Co3Ag in Pm-3m was studied in r2SCAN+rVV10 (remark: doubtful: it includes the strain energy of another functional's geometry), where its ΔH_mix from the Fm-3m end members Ag and Co equals 331.5 meV/atom.